crystal	space group	case	functional	result
Hg4 Na1 Sb1 Se3	P-43m, #215	-	r2SCAN+rVV10	magnetic moment 0.00 μB per atom
Cs1 F1 Mo1 O3	P-42<sub>1</sub>m, #113	-	PBEsol	K<sub>0</sub> 43 GPa
C2 Cr4 Ga1 Zn1	P6<sub>3</sub>/mmc, #194	double counting: fixed, bands: pbesol, kelvin: 600	PBEsol+DMFT at 600 K with a fixed double counting	percentage of magnetic-ion-derived states at the poorer edge of the DMFT gap E<sub>g</sub>, reported as 0 if E<sub>g</sub> is zero or set by a wide band 0.00 %
BaYZrPdAu	Cmcm	-	r²SCAN	volumetric mass density 6.58 g/cm3; decomposition energy (negative if stable) 129 meV atom⁻¹; cohesive energy E<sub>c</sub> 4.44 eV per atom; electronic density of states at the Fermi level N(E<sub>F</sub>) 0.84 per eV per atom
Co2 Ir3 Ni1	P-62m, #189	-	r²SCAN	maximum on-site magnetic moment 2.20 μ_B; magnetisation μ<sub>0M</sub> 1.04 T; spin polarization ratio at the Fermi energy (absolute value) 41 %; energy of the lowest non-ferromagnetic order relative to the ferromagnetic state 95 meV per magnetic atom
N3 S2 Se1 Ta3	P-31m, #162	-	B3LYP	heat of formation -1.13 eV per atom
S5 Sb2 Zn2	Pc, #7	-	r2SCAN+rVV10	volume 23.0 Å^3/atom
NaRuO3	Pnma	(120) surface	r²SCAN	surface energy per unit area 0.97 J m⁻²
Cu2 Hg1 Ru1 Se4	I-42m, #121	-	r2SCAN+rVV10	volume 22.3 Å^3/atom
(0001)-oriented B1 C3 N1 surface	R-3m, #166	alternative termination	r²SCAN	surface energy per unit area 0.07 J m⁻²
MgZr2O5	C2/m	-	r²SCAN	heat of formation -3.41 eV per atom
Ni2 O5 Zn1 Zr1	Cmcm, #63	-	r2SCAN+U	maximum on-site magnetic moment 1.65 μ_B; magnetisation μ<sub>0M</sub> 0.00 T; energy of the lowest non-ferromagnetic order relative to the ferromagnetic state -36 meV per magnetic atom
Co5 Mg1 Ni4 Y2	Cm, #8	-	r²SCAN	K<sub>0</sub> 133 GPa
Ga8 Si1	Imma, #74	-	r²SCAN	volume 19.2 Å^3/atom
Co3 Pd9 Sc1 Ti3	R-3m, #166	double counting: fixed, bands: pbesol, kelvin: 600	PBEsol+DMFT at 600 K with a fixed double counting, paramagnetic	DMFT gap in the paramagnetic phase 0.0 eV; DMFT quasiparticle mass enhancement m*/m<sub>b</sub> 1.92; γ per formula unit (DMFT) 83.3 mJ/(mol K²); DMFT long-time local moment along one axis in the paramagnetic state, maximum over sites 0.76 μ_B; maximum DMFT instantaneous local moment √⟨m_z²⟩ 1.62 μ_B
Be4 Li2 P2 Si1	I4/mmm, #139	-	r²SCAN	heat of formation -0.35 eV per atom